crystal & system & theory & remark & activation barrier relative to the adsorbed state [eV] & apparent barrier referenced to separated reactants [eV] \\
\hline
α-cristobalite SiO$_2$(101) with 4.9 single Si-OH groups per nm² & reaction O-SiMe3* + O → O-SiMe2(CH2)* + OH (hydrogen abstraction by a radical; following O-H* + SiMe3(NMe2) → O-SiMe3* + HNMe2; the grafted Si is bonded to one O of the surface), 1.63 nm² slab cell & rev-vdW-DF2//r2SCAN+rVV10 & not checked against measurements & -0.03 & -0.14 \\